DFT results

amorphous InGaZnO4 (cooled at 3 K/ps), O atom (bonded to 4 Zn; 3.04 Å from the defect) at interstitial H (charge -1; as H on metal; nearest metals Zn at 1.6 Å, Zn at 1.7 Å, Ga at 2.7 Å, In at 2.9 Å and In at 3.3 Å) | r2SCAN (remark: not checked against measurements; a learned potential made the glass; usually not the lowest form at this charge; without the cell's charged background, about 0.2 eV higher per unit of positive charge; with the core hole its sign may differ) | O 1s XPS binding energy shift (initial-state approximation) referenced to the mean of all O sites in the defect-free film: -0.19 eV | defect-induced initial-state shift in the O 1s binding energy of the same atom: 0.18 eV